Computed values

At the HSEsol level, Sn2GeSi (R3m) shows a calculated smallest direct gap of 0.486 eV. According to PET-MAD-S 1.6 (machine-learned potential), LuAl3 (P6_3/mmc) has a formation energy of -0.42 eV/atom.